Relaxed structures from a DFT study of F on Te's site in Mg3CdTe4 (P-43m)

They can include metastable forms and reference structures, such as a clean host or a free molecule. Learned potentials proposed many of the starting structures, and made any amorphous part.

A periodic cell (Cd6FMg18Te23, charge +1), relaxed in r2SCAN+rVV10:
48
Lattice="6.4584 -6.4584 6.4584 6.4584 -6.4584 -6.4584 6.4584 12.9167 0" pbc="T T T"
F 9.214 -4.839 -4.817
Te 8.054 1.579 -4.807
Te 11.198 4.81 -4.776
Mg 9.773 -6.15 -3.542
Mg 9.751 0.007 -3.281
Mg 9.572 6.52 -3.275
Mg 6.451 3.201 -3.199
Mg 12.939 3.275 -3.203
Mg 6.033 -2.807 -2.848
Te 8.157 -7.858 -1.862
Te 11.196 -11.188 -1.702
Te 11.359 -4.859 -1.663
Te 8.214 -1.688 -1.663
Te 14.609 -1.622 -1.627
Te 4.852 1.555 -1.601
Te 11.288 1.657 -1.649
Te 8.111 4.798 -1.64
Te 11.194 8.073 -1.61
Cd 12.995 -6.537 -0.066
Mg 16.014 3.351 -0.108
Cd 6.486 -6.471 -0.048
Mg 9.775 -3.307 0.013
Mg 16.095 -3.293 0.027
Cd 6.562 -0.056 -0.013
Cd 12.892 -0.028 -0.039
Mg 9.688 3.194 0.033
Cd 6.421 6.406 -0.05
Mg 9.636 9.676 0.076
Mg 3.322 2.883 0.321
Te 14.506 1.695 1.544
Te 11.194 -8.038 1.564
Te 8.05 -4.788 1.606
Te 11.303 -1.663 1.644
Te 4.844 -1.627 1.615
Te 11.29 4.852 1.611
Te 7.997 8.087 1.619
Te 8.148 1.544 1.687
Te 4.869 4.764 1.657
Mg 9.641 -6.38 3.198
Mg 6.505 -3.168 3.249
Mg 6.548 3.219 3.247
Mg 12.872 3.202 3.2
Mg 9.643 6.484 3.156
Mg 9.682 -0.143 3.328
Te 11.25 1.618 4.823
Te 14.562 4.809 4.791
Te 8.223 -1.882 5.024
Cd 12.434 6.077 6.03

A periodic cell (Cd6FMg18Te23, charge -1), relaxed in r2SCAN+rVV10 with forces of up to 0.15 eV/Å left:
48
Lattice="6.4584 -6.4584 6.4584 6.4584 -6.4584 -6.4584 6.4584 12.9167 0" pbc="T T T"
Cd 6.496 -5.585 -5.623
Te 11.244 4.915 -4.899
F 9.591 -4.889 -4.836
Te 8.099 1.565 -4.849
Mg 6.366 -3.587 -3.598
Mg 9.812 -6.246 -3.531
Mg 12.827 3.325 -3.297
Mg 9.614 6.454 -3.285
Mg 9.677 -0.083 -3.234
Te 8.08 -7.866 -1.878
Te 8.046 -1.913 -1.874
Te 4.861 1.527 -1.684
Te 11.25 1.638 -1.669
Te 8.048 4.79 -1.651
Te 11.151 8.132 -1.666
Te 11.363 -4.907 -1.633
Te 14.536 -1.618 -1.643
Te 17.698 1.615 -1.57
Te 1.411 -1.346 -1.384
Mg 9.58 -9.572 -0.185
Cd 6.5 -0.221 -0.151
Mg 9.676 -3.315 -0.07
Cd 12.857 6.506 -0.087
Mg 9.555 9.797 -0.075
Cd 12.94 -6.622 0.019
Mg 16.143 -3.214 0.005
Cd 12.904 0.05 0.016
Mg 9.649 3.186 0.022
Cd 6.438 6.475 -0.026
Mg 3.349 2.873 0.247
Te 11.159 -8.129 1.619
Te 8.069 -4.851 1.621
Te 4.864 -1.726 1.607
Te 11.249 -1.676 1.587
Te 8.071 1.472 1.599
Te 14.5 1.77 1.624
Te 4.859 4.781 1.63
Te 11.26 4.842 1.607
Te 8.045 8.133 1.621
Mg 12.9 -3.281 3.183
Mg 6.504 3.176 3.217
Mg 9.68 6.511 3.22
Mg 9.569 -6.547 3.291
Mg 6.435 -3.312 3.3
Mg 9.651 -0.135 3.301
Mg 12.941 3.394 3.347
Te 11.248 1.636 4.781
Te 8.192 -1.892 4.991

A periodic cell (Cd6FMg18Te23, atomic moments summing to 0.3 μB), relaxed in r2SCAN+rVV10 with forces of up to 0.11 eV/Å left:
48
Lattice="6.4584 -6.4584 6.4584 6.4584 -6.4584 -6.4584 6.4584 12.9167 0" pbc="T T T"
Cd 6.295 -6.107 -6.134
F 9.322 -4.837 -4.818
Te 8.096 1.564 -4.824
Te 11.178 4.851 -4.779
Mg 9.794 -6.19 -3.545
Mg 6.279 -3.475 -3.491
Mg 9.693 -0.086 -3.237
Mg 12.879 3.288 -3.234
Mg 9.553 6.488 -3.234
Te 8.092 -7.829 -1.884
Te 8.064 -1.909 -1.863
Te 11.377 -4.888 -1.66
Te 11.262 1.621 -1.659
Te 11.195 -11.18 -1.64
Te 14.573 -1.613 -1.629
Te 4.873 1.543 -1.636
Te 8.051 4.784 -1.621
Te 11.156 8.118 -1.642
Te 1.472 -1.404 -1.439
Mg 9.539 -9.516 -0.148
Cd 6.424 -6.415 -0.064
Mg 9.713 -3.31 -0.071
Cd 6.557 -0.194 -0.148
Cd 12.972 -6.579 -0.018
Mg 16.126 -3.248 0.009
Mg 3.141 -3.131 -0.003
Cd 12.912 0.028 0.017
Mg 9.674 3.181 0.023
Cd 6.426 6.453 -0.006
Mg 3.348 2.886 0.28
Te 11.182 -8.089 1.594
Te 8.082 -4.828 1.616
Te 4.874 -1.658 1.611
Te 11.273 -1.684 1.596
Te 8.116 1.471 1.609
Te 14.5 1.77 1.615
Te 11.274 4.851 1.607
Te 8.043 8.128 1.624
Te 4.877 4.762 1.66
Mg 12.907 -3.275 3.208
Mg 6.561 3.179 3.22
Mg 9.677 6.497 3.204
Mg 9.617 -6.473 3.279
Mg 6.495 -3.227 3.268
Mg 9.684 -0.139 3.304
Mg 12.905 3.348 3.318
Te 11.257 1.627 4.807
Te 8.222 -1.881 5.012

A periodic cell (Cd6FMg18Te23, atomic moments summing to 0.4 μB), relaxed in r2SCAN+rVV10 with forces of up to 0.11 eV/Å left:
48
Lattice="6.4584 -6.4584 6.4584 6.4584 -6.4584 -6.4584 6.4584 12.9167 0" pbc="T T T"
Te 11.322 4.85 -4.857
Te 11.227 -1.735 -4.832
Te 8.031 1.601 -4.8
F 8.596 -4.385 -4.307
Mg 9.479 -6.1 -3.466
Mg 6.847 -3.491 -3.46
Mg 12.959 3.248 -3.273
Mg 9.717 6.468 -3.254
Mg 9.7 -0.02 -3.238
Mg 6.399 3.187 -3.146
Te 8.149 -7.959 -1.779
Te 4.979 -4.811 -1.761
Te 11.253 -4.866 -1.676
Te 8.113 -1.72 -1.685
Te 11.314 1.634 -1.669
Te 14.556 -1.663 -1.644
Te 8.115 4.801 -1.643
Te 8.11 11.26 -1.644
Te 4.702 1.62 -1.505
Mg 9.71 -9.612 -0.079
Mg 3.312 -3.254 -0.075
Cd 12.896 -6.524 -0.035
Mg 9.711 -3.258 0.015
Mg 16.128 -3.242 0.044
Cd 6.433 -0.094 -0.049
Cd 12.931 -0.004 0
Cd 0.133 0.111 0.045
Mg 9.686 3.169 0.01
Cd 6.437 6.393 0
Cd 12.935 6.434 -0.019
Mg 2.98 2.926 0.374
Te 8.094 1.522 1.637
Te 14.581 1.673 1.592
Te 11.29 4.799 1.617
Te 8.12 8.072 1.574
Te 11.415 -8.237 1.674
Te 8.107 -4.85 1.661
Te 11.295 -1.653 1.655
Te 4.706 -1.549 1.669
Mg 9.753 -6.534 3.221
Mg 6.424 -3.198 3.218
Mg 6.475 3.184 3.22
Mg 12.908 3.196 3.238
Mg 9.692 6.441 3.214
Mg 9.668 -0.103 3.314
Te 4.83 -4.828 4.805
Te 11.254 1.603 4.851
Te 8.126 -1.813 4.961

A periodic cell (Cd6FMg18Te23, charge -1), relaxed in r2SCAN+rVV10 with forces of up to 0.12 eV/Å left:
48
Lattice="6.4584 -6.4584 6.4584 6.4584 -6.4584 -6.4584 6.4584 12.9167 0" pbc="T T T"
Te 11.507 5.087 -4.98
Te 11.048 -1.86 -4.923
F 8.151 -4.717 -3.37
Mg 12.841 -3.236 -3.254
Mg 9.672 -0.046 -3.282
Mg 12.873 3.31 -3.338
Mg 9.755 6.44 -3.299
Mg 9.364 -6.172 -3.167
Mg 6.709 -3.499 -3.131
Te 14.536 -1.65 -1.679
Te 4.795 1.628 -1.746
Te 11.277 1.641 -1.724
Te 8.092 4.836 -1.669
Te 11.271 -4.836 -1.583
Te 8.079 -1.6 -1.588
Te 14.53 4.81 -1.628
Te 11.264 8.086 -1.596
Mg 9.781 -9.706 -0.067
Cd 12.939 0.043 -0.056
Mg 2.828 2.842 -0.095
Cd 12.961 -6.494 -0.006
Mg 9.68 -3.214 0.029
Mg 16.266 -3.075 0.034
Cd 6.335 0.002 -0.021
Mg 9.657 3.192 -0.05
Cd 6.317 6.318 0.008
Cd 12.897 6.429 0.028
Mg 9.587 9.729 -0.047
Cd 0.816 0.794 0.091
Te 14.614 -4.782 1.577
Te 11.304 -1.589 1.615
Te 8.037 1.623 1.603
Te 14.578 1.66 1.6
Te 11.239 4.77 1.618
Te 8.006 8.036 1.572
Te 11.484 -8.272 1.659
Te 8.073 -4.824 1.654
Te 4.571 -1.461 1.66
Mg 9.743 -6.596 3.145
Mg 6.287 -3.163 3.144
Mg 12.933 -3.227 3.185
Mg 9.667 0.016 3.215
Mg 12.925 3.222 3.231
Mg 9.679 6.482 3.201
Te 8.047 -1.657 4.725
Te 11.257 1.633 4.835
Te 14.5 4.873 4.783
Te 11.328 8.04 4.786

A periodic cell (Cd6FMg18Te23, atomic moments summing to 0.4 μB), relaxed in r2SCAN+rVV10:
48
Lattice="6.4584 -6.4584 6.4584 6.4584 -6.4584 -6.4584 6.4584 12.9167 0" pbc="T T T"
Cd 6.455 -6.175 -6.204
F 9.332 -4.794 -4.77
Te 8.071 1.605 -4.825
Te 11.234 4.832 -4.844
Mg 9.733 -6.202 -3.547
Mg 9.713 -0.024 -3.276
Mg 9.62 6.456 -3.293
Mg 6.249 -3.205 -3.232
Mg 12.891 3.282 -3.247
Te 8.12 -7.886 -1.854
Te 8.122 -1.768 -1.752
Te 11.327 -4.884 -1.661
Te 11.27 1.638 -1.66
Te 14.546 -1.632 -1.645
Te 4.823 1.563 -1.637
Te 17.692 1.66 -1.647
Te 8.084 4.796 -1.65
Te 11.196 8.063 -1.639
Mg 9.592 -9.593 -0.156
Cd 6.492 -0.117 -0.077
Cd 12.967 -6.532 -0.031
Mg 9.724 -3.303 -0.024
Mg 16.121 -3.251 -0.013
Cd 12.905 0.018 -0.007
Mg 9.658 3.177 0.017
Cd 6.448 6.441 -0.031
Cd 12.921 6.45 -0.045
Mg 9.608 9.72 -0.013
Mg 3.283 2.892 0.284
Te 11.19 -8.077 1.571
Te 8.062 -4.817 1.623
Te 4.83 -1.662 1.613
Te 11.267 -1.655 1.614
Te 8.091 1.513 1.641
Te 14.526 1.721 1.59
Te 4.85 4.778 1.624
Te 11.273 4.821 1.599
Te 8.05 8.095 1.629
Mg 9.603 -6.478 3.248
Mg 12.884 -3.251 3.231
Mg 6.492 3.197 3.222
Mg 9.677 6.461 3.201
Mg 6.457 -3.222 3.274
Mg 9.653 -0.13 3.312
Mg 12.902 3.273 3.264
Te 11.252 1.611 4.802
Te 7.975 -7.975 4.933
Te 8.184 -1.862 5.005

A periodic cell (Cd12FMg36Te47, charge +1), relaxed in r2SCAN+rVV10:
96
Lattice="6.4584 12.9167 6.4584 6.4584 6.4584 -12.9167 -6.4584 12.9167 -6.4584" pbc="T T T"
Mg 3.227 12.939 -16.126
Mg 0.044 16.193 -16.119
Te 1.7 17.962 -14.742
Te 4.812 14.562 -14.522
Te 4.828 27.485 -14.538
Mg 3.181 16.265 -13.017
Cd -0.026 12.953 -12.902
Cd 0.047 19.352 -12.904
Mg 3.276 22.555 -12.891
Te 4.775 11.339 -11.343
Te 1.612 14.643 -11.33
Te 4.809 17.738 -11.303
Te -1.634 17.754 -11.272
Te 1.642 21.006 -11.268
Te 8.058 21.028 -11.309
Te 4.818 24.214 -11.284
Te 8.085 27.488 -11.262
Mg -0.016 9.723 -9.661
Mg -3.213 12.959 -9.698
Mg 3.18 12.999 -9.722
Mg 6.444 16.14 -9.712
Mg -0.028 16.154 -9.653
Mg 3.23 19.357 -9.683
Mg 9.628 19.379 -9.742
Mg 0.002 22.584 -9.663
Mg 6.442 22.612 -9.689
Mg 3.246 25.835 -9.662
Mg 6.026 10.095 -9.289
Te 1.695 11.27 -8.1
Te 8.156 11.267 -8.093
Te 4.848 14.525 -8.101
Te 1.654 17.713 -8.085
Te 8.083 17.739 -8.106
Te 4.81 21.016 -8.103
Te 11.205 21.085 -8.138
Te 1.638 24.2 -8.084
Te 8.054 24.232 -8.094
Te 4.83 27.52 -8.1
Te 4.764 8.049 -8.036
Te -1.63 14.526 -8.042
Cd 12.48 19.018 -6.853
Cd 0.07 12.894 -6.463
Mg 3.257 16.125 -6.455
Mg 9.635 16.117 -6.462
Cd 0.009 19.334 -6.456
Cd 6.426 19.362 -6.481
Mg 3.226 22.601 -6.453
Mg 3.228 3.246 -6.444
Cd -0.01 6.484 -6.421
Mg -3.212 9.685 -6.412
Mg 3.174 9.654 -6.359
Cd 6.487 12.909 -6.438
Mg 9.587 22.624 -6.442
Mg -3.17 15.826 -6.124
Te -1.621 11.318 -4.832
Te 4.842 11.26 -4.821
F -3.73 14.54 -4.819
Te 1.67 14.542 -4.811
Te 8.089 14.541 -4.793
Te -1.603 17.699 -4.784
Te 4.827 17.735 -4.818
Te 11.214 17.735 -4.774
Te 1.642 20.985 -4.823
Te 8.027 21.023 -4.826
Te 4.812 24.215 -4.816
Te 1.629 8.032 -4.709
Mg -3.176 13.232 -3.534
Mg -3.183 19.391 -3.256
Mg 0.01 22.576 -3.256
Mg 0.066 3.272 -3.197
Mg -0.023 9.701 -3.199
Mg 3.258 12.906 -3.216
Mg 6.446 16.148 -3.21
Mg 0.083 16.164 -3.187
Mg 3.254 19.382 -3.217
Mg 9.585 19.408 -3.222
Mg 3.217 6.346 -3.103
Te -1.609 14.568 -1.666
Te 4.827 8.061 -1.614
Te 1.655 11.272 -1.632
Te 4.823 14.556 -1.615
Te 1.685 17.769 -1.593
Te 8.066 17.751 -1.605
Te 4.825 21.035 -1.614
Te 1.664 24.197 -1.638
Te 1.726 4.624 -1.41
Cd 0.068 6.47 -0.047
Mg 3.249 9.683 0.005
Cd -0.005 12.892 -0.022
Cd 6.464 12.92 0.003
Mg 3.259 16.157 0.035
Cd 0.009 19.381 0.01
Te 1.651 8.093 1.639
Te 8.089 14.567 1.643
Te 4.834 11.289 1.651
Te 4.844 17.75 1.691

A periodic cell (Cd12FMg36Te47, charge -1), relaxed in r2SCAN+rVV10:
96
Lattice="6.4584 12.9167 6.4584 6.4584 6.4584 -12.9167 -6.4584 12.9167 -6.4584" pbc="T T T"
Mg -0.04 16.268 -16.198
Mg 3.224 25.794 -16.139
Te 1.703 17.928 -14.746
Te 4.801 27.489 -14.567
Mg 3.193 16.244 -13.034
Cd 0.001 19.376 -12.986
Mg 3.195 22.605 -12.982
Cd -0.07 12.986 -12.906
Cd 6.448 25.892 -12.904
Cd 6.564 7.348 -12.058
Te 4.768 11.291 -11.315
Te 1.629 14.632 -11.33
Te -1.632 17.75 -11.304
Te 4.805 17.744 -11.312
Te 1.626 21.006 -11.307
Te 8.097 21.024 -11.266
Te 4.776 24.215 -11.326
Te 8.083 27.532 -11.279
Mg 6.396 9.378 -10.028
Mg -0.01 9.713 -9.701
Mg 3.203 12.947 -9.737
Mg 6.447 16.143 -9.714
Mg -0.004 16.18 -9.678
Mg 3.224 19.383 -9.701
Mg -0.001 22.591 -9.692
Mg 6.42 22.631 -9.719
Mg 3.205 25.863 -9.712
Mg 9.651 25.867 -9.689
Mg 9.712 19.411 -9.633
Te 8.01 11.087 -8.308
Te 4.771 8.077 -8.12
Te 1.659 11.28 -8.109
Te -1.617 14.546 -8.105
Te 4.814 14.545 -8.117
Te 8.059 17.746 -8.111
Te 1.642 17.768 -8.069
Te 4.79 21.041 -8.1
Te 1.619 24.221 -8.095
Te 8.01 24.256 -8.105
Te 4.798 27.535 -8.134
Te 11.295 20.984 -8.016
Cd 6.475 12.796 -6.6
Cd 0.015 12.903 -6.482
Mg 3.234 16.138 -6.451
Cd 6.451 19.407 -6.473
Mg 9.65 22.632 -6.541
Cd -0.035 6.492 -6.442
Mg 3.215 9.652 -6.447
Mg 9.69 16.191 -6.447
Cd 0.036 19.426 -6.399
Mg 3.211 22.636 -6.438
Mg -3.137 15.853 -6.17
Te 8.047 14.505 -4.913
Te 11.284 17.835 -4.896
Te 1.669 8.027 -4.763
Te -1.592 11.26 -4.839
Te 4.83 11.267 -4.848
F -3.306 14.537 -4.816
Te 1.637 14.547 -4.813
Te -1.584 17.747 -4.797
Te 4.806 17.763 -4.829
Te 8.08 21.037 -4.835
Te 4.783 24.248 -4.795
Te 1.618 21.104 -4.737
Mg -3.122 13.177 -3.514
Mg 6.442 16.115 -3.277
Mg 0.024 9.673 -3.221
Mg 3.247 12.91 -3.232
Mg 0.054 16.18 -3.181
Mg 9.645 19.321 -3.248
Mg 3.238 19.42 -3.218
Mg -0.016 3.215 -3.12
Mg 3.216 6.337 -3.12
Mg 3.143 25.802 -3.129
Mg 0.065 22.771 -3.039
Te -1.629 8.095 -1.628
Te 4.828 8.074 -1.622
Te 1.67 11.267 -1.621
Te -1.592 14.565 -1.626
Te 4.817 14.557 -1.626
Te 8.019 17.729 -1.636
Te 1.672 17.788 -1.588
Te 4.806 21.071 -1.614
Te 1.721 4.643 -1.43
Te 1.484 24.484 -1.358
Cd 0.015 6.424 -0.003
Mg 3.274 9.687 0.042
Cd 0.028 12.913 0.001
Cd 6.459 12.938 0.04
Mg 3.255 16.168 0.041
Mg 9.646 16.16 0
Mg 3.155 22.72 -0.049
Te 1.645 8.085 1.636
Te 4.846 11.295 1.688
Te 8.086 14.576 1.676
Te 4.839 17.758 1.698

A periodic cell (Cd12FMg36Te47, atomic moments summing to 0.3 μB), relaxed in r2SCAN+rVV10:
96
Lattice="6.4584 12.9167 6.4584 6.4584 6.4584 -12.9167 -6.4584 12.9167 -6.4584" pbc="T T T"
Mg -0.001 16.222 -16.157
Te 1.711 17.935 -14.754
Te 4.799 27.451 -14.561
Mg 3.202 16.24 -13.036
Cd 0.025 19.34 -12.953
Mg 3.212 22.566 -12.977
Cd -0.074 12.982 -12.902
Cd 6.45 25.849 -12.906
Cd 6.372 6.842 -12.546
Te 4.779 11.287 -11.36
Te 1.637 14.617 -11.336
Te -1.635 17.733 -11.295
Te 4.812 17.733 -11.313
Te 1.633 20.991 -11.302
Te 8.081 21.015 -11.276
Te 4.774 24.192 -11.33
Te 8.076 27.504 -11.282
Mg 6.289 9.508 -9.884
Mg 3.212 12.938 -9.739
Mg 6.449 16.13 -9.72
Mg -0.005 16.157 -9.675
Mg 3.228 19.364 -9.697
Mg 9.679 19.375 -9.677
Mg 0.005 22.569 -9.684
Mg 6.41 22.615 -9.719
Mg 3.211 25.84 -9.712
Mg 9.655 25.852 -9.69
Mg -3.295 12.915 -9.613
Te 8.033 11.081 -8.29
Te 4.774 8.018 -8.118
Te 1.679 11.257 -8.123
Te -1.619 14.534 -8.075
Te 4.829 14.521 -8.123
Te 1.645 17.743 -8.076
Te 8.058 17.739 -8.11
Te 4.786 21.03 -8.099
Te 11.229 21.058 -8.08
Te 1.621 24.206 -8.099
Te 7.992 24.257 -8.117
Te 4.791 27.523 -8.133
Cd 6.472 12.784 -6.584
Mg -3.281 9.768 -6.466
Cd 0.056 12.89 -6.491
Mg 3.248 16.124 -6.462
Mg 9.656 16.136 -6.482
Cd 6.432 19.391 -6.479
Mg 9.586 22.649 -6.519
Cd -0.042 6.491 -6.437
Mg 3.221 9.643 -6.445
Cd 0.031 19.389 -6.413
Mg 3.203 22.622 -6.439
Mg -3.141 15.839 -6.153
Te 8.048 14.483 -4.904
Te 1.666 8.026 -4.769
Te 4.843 11.239 -4.847
Te -1.593 11.293 -4.846
Te 1.662 14.529 -4.822
F -3.597 14.554 -4.807
Te -1.579 17.708 -4.793
Te 11.218 17.75 -4.823
Te 4.81 17.753 -4.831
Te 8.057 21.032 -4.839
Te 4.774 24.241 -4.798
Te 1.612 21.073 -4.75
Mg -3.144 13.197 -3.536
Mg 6.44 16.101 -3.277
Mg 0.022 3.248 -3.156
Mg 0.016 9.678 -3.23
Mg 3.256 12.885 -3.237
Mg 0.086 16.158 -3.187
Mg -3.224 19.314 -3.24
Mg 9.584 19.333 -3.236
Mg 3.238 19.404 -3.22
Mg 6.43 22.628 -3.239
Mg 3.219 6.337 -3.122
Mg 0.015 22.704 -3.095
Te -1.591 14.554 -1.658
Te -1.629 8.086 -1.637
Te 4.83 8.057 -1.619
Te 1.668 11.253 -1.627
Te 4.817 14.543 -1.631
Te 8.005 17.723 -1.627
Te 1.684 17.77 -1.588
Te 4.794 21.063 -1.613
Te 1.732 4.63 -1.422
Te 1.507 24.412 -1.418
Cd 0.045 6.443 -0.033
Mg 3.269 9.671 0.029
Cd 0.022 12.897 -0.013
Cd 6.461 12.928 0.018
Mg 3.259 16.147 0.039
Mg 9.65 16.159 -0.005
Te 1.655 8.072 1.637
Te 4.841 11.286 1.667
Te 8.083 14.57 1.663
Te 4.836 17.75 1.689

A periodic cell (Cd6FMg18Te23, charge -1), relaxed in r2SCAN+rVV10 with forces of up to 0.10 eV/Å left:
48
Lattice="6.4584 -6.4584 6.4584 6.4584 -6.4584 -6.4584 6.4584 12.9167 0" pbc="T T T"
Te 11.132 -1.751 -4.885
Te 11.433 4.923 -4.945
F 8.396 -4.002 -4.076
Mg 9.127 -6.044 -3.735
Mg 6.747 -3.224 -3.275
Mg 9.667 0.006 -3.274
Mg 12.917 3.273 -3.289
Mg 9.773 6.437 -3.321
Mg 12.826 -3.232 -3.218
Mg 6.386 3.188 -3.153
Te 8.16 -7.978 -1.8
Te 11.086 -4.887 -1.793
Te 4.963 -4.811 -1.75
Te 14.542 -1.659 -1.654
Te 11.285 1.644 -1.673
Te 8.111 4.829 -1.666
Te 8.091 -1.536 -1.546
Te 4.643 1.689 -1.506
Mg 9.763 -9.663 -0.136
Cd 12.803 -6.451 -0.13
Mg 3.288 -3.247 -0.08
Cd 6.501 -6.498 -0.037
Mg 9.681 -3.256 -0.008
Cd 12.92 -0.004 -0.012
Mg 9.654 3.189 0.008
Cd 6.417 6.388 0.027
Mg 16.169 -3.18 0.067
Cd 6.314 0.011 0.056
Cd 0.775 0.331 0.284
Mg 2.727 2.83 0.42
Te 11.362 -8.157 1.64
Te 14.456 -4.831 1.596
Te 11.271 -1.647 1.65
Te 14.59 1.666 1.567
Te 11.276 4.812 1.612
Te 8.126 8.054 1.611
Te 8.074 -4.829 1.664
Te 4.629 -1.548 1.711
Te 8.059 1.593 1.693
Mg 9.711 -6.517 3.245
Mg 6.335 -3.218 3.239
Mg 12.901 3.183 3.212
Mg 9.632 -0.098 3.319
Mg 9.756 6.483 3.289
Te 14.547 4.758 4.779
Te 4.989 -4.94 4.943
Te 8.057 -1.789 4.942
Te 11.243 1.604 4.852

A periodic cell (Cd6FMg18Te23, charge -1), relaxed in r2SCAN+rVV10 with forces of up to 0.10 eV/Å left:
48
Lattice="6.4584 -6.4584 6.4584 6.4584 -6.4584 -6.4584 6.4584 12.9167 0" pbc="T T T"
Cd 6.997 -6.002 -5.996
Te 11.202 -1.715 -4.875
Te 11.367 4.911 -4.928
F 8.728 -4.096 -4.121
Mg 9.318 -6.059 -3.604
Mg 6.836 -3.498 -3.517
Mg 12.913 3.288 -3.3
Mg 9.744 6.446 -3.291
Mg 12.876 -3.249 -3.236
Mg 9.678 -0.025 -3.243
Mg 6.383 3.189 -3.153
Te 8.142 -7.962 -1.791
Te 4.959 -4.789 -1.773
Te 11.187 -4.891 -1.726
Te 8.059 -1.69 -1.679
Te 14.541 -1.649 -1.653
Te 11.294 1.643 -1.671
Te 8.1 4.823 -1.656
Te 4.676 1.643 -1.512
Mg 9.732 -9.638 -0.124
Cd 12.849 -6.504 -0.061
Mg 3.275 -3.201 -0.117
Cd 6.48 -6.459 -0.042
Mg 9.68 -3.257 -0.018
Cd 6.393 -0.072 -0.032
Cd 12.929 0.013 0.006
Mg 9.671 3.194 0.009
Cd 6.435 6.43 0.01
Mg 16.142 -3.2 0.059
Mg 2.876 2.882 0.397
Te 14.476 -4.847 1.636
Te 11.271 -1.65 1.642
Te 8.071 1.555 1.647
Te 14.575 1.693 1.601
Te 11.281 4.827 1.613
Te 8.131 8.096 1.589
Te 11.375 -8.214 1.666
Te 8.088 -4.831 1.667
Te 4.676 -1.545 1.68
Mg 9.703 -6.551 3.253
Mg 6.357 -3.22 3.251
Mg 9.647 -0.09 3.312
Mg 12.927 3.254 3.258
Mg 9.729 6.494 3.26
Te 11.246 1.627 4.837
Te 4.919 -4.903 4.913
Te 8.096 -1.797 4.946
Te 14.485 4.883 4.88

A periodic cell (Cd6FMg18Te23, charge +1), relaxed in HSE06:
48
Lattice="6.4584 -6.4584 6.4584 6.4584 -6.4584 -6.4584 6.4584 12.9167 0" pbc="T T T"
F 9.209 -4.848 -4.826
Te 11.324 -1.694 -4.799
Te 8.058 1.582 -4.809
Te 11.209 4.817 -4.787
Mg 9.77 -6.153 -3.545
Mg 9.748 0.007 -3.277
Mg 9.577 6.516 -3.277
Mg 6.449 3.2 -3.198
Mg 12.937 3.275 -3.209
Mg 6.037 -2.815 -2.855
Te 8.15 -7.863 -1.856
Te 11.203 -11.196 -1.694
Te 11.356 -4.858 -1.659
Te 8.197 -1.691 -1.67
Te 14.606 -1.619 -1.623
Te 4.849 1.552 -1.597
Te 11.294 1.655 -1.647
Te 8.108 4.803 -1.637
Te 11.199 8.074 -1.613
Cd 12.994 -6.529 -0.062
Mg 16.021 3.348 -0.107
Cd 6.487 -6.471 -0.046
Mg 9.768 -3.302 0.008
Mg 16.097 -3.291 0.025
Cd 6.566 -0.051 -0.013
Cd 12.89 -0.029 -0.035
Mg 9.688 3.194 0.029
Cd 6.421 6.402 -0.044
Mg 9.639 9.676 0.074
Mg 3.316 2.883 0.317
Te 14.508 1.69 1.542
Te 11.201 -8.04 1.566
Te 8.051 -4.792 1.603
Te 11.3 -1.663 1.644
Te 4.85 -1.621 1.608
Te 11.293 4.852 1.607
Te 8 8.086 1.615
Te 8.148 1.546 1.688
Mg 9.639 -6.384 3.2
Mg 6.501 -3.174 3.248
Mg 6.546 3.22 3.249
Mg 12.876 3.201 3.196
Mg 9.644 6.484 3.157
Mg 9.682 -0.141 3.331
Te 11.258 1.616 4.827
Te 14.554 4.814 4.803
Te 8.206 -1.876 5.025
Cd 12.449 6.09 6.042

A periodic cell (Cd6FMg18Te23, net moment 1 μB), relaxed in HSE06:
48
Lattice="6.4584 -6.4584 6.4584 6.4584 -6.4584 -6.4584 6.4584 12.9167 0" pbc="T T T"
Cd 6.297 -6.101 -6.137
F 9.326 -4.839 -4.821
Te 8.096 1.572 -4.826
Te 11.184 4.855 -4.79
Mg 9.797 -6.189 -3.546
Mg 6.266 -3.451 -3.468
Mg 9.697 -0.08 -3.243
Mg 12.879 3.286 -3.24
Mg 9.554 6.485 -3.239
Te 8.089 -7.835 -1.878
Te 8.069 -1.9 -1.859
Te 11.375 -4.885 -1.655
Te 11.268 1.62 -1.656
Te 11.198 -11.189 -1.639
Te 14.567 -1.612 -1.627
Te 4.871 1.538 -1.632
Te 8.05 4.786 -1.62
Te 11.157 8.108 -1.64
Te 1.478 -1.413 -1.44
Mg 9.543 -9.524 -0.147
Cd 6.425 -6.418 -0.06
Mg 9.712 -3.31 -0.066
Cd 6.554 -0.189 -0.145
Cd 12.971 -6.568 -0.017
Mg 16.127 -3.246 0.002
Mg 3.144 -3.137 -0.003
Cd 12.908 0.024 0.016
Mg 9.674 3.181 0.022
Cd 6.43 6.451 -0.006
Mg 3.353 2.886 0.28
Te 11.185 -8.086 1.585
Te 8.08 -4.832 1.614
Te 4.877 -1.654 1.604
Te 11.272 -1.681 1.598
Te 8.115 1.473 1.611
Te 14.493 1.765 1.612
Te 11.272 4.852 1.604
Te 8.046 8.121 1.622
Te 4.882 4.765 1.658
Mg 12.903 -3.276 3.211
Mg 6.556 3.179 3.221
Mg 9.675 6.493 3.205
Mg 9.618 -6.476 3.277
Mg 6.49 -3.229 3.266
Mg 9.684 -0.138 3.307
Mg 12.899 3.347 3.315
Te 11.262 1.624 4.811
Te 8.21 -1.876 5.015
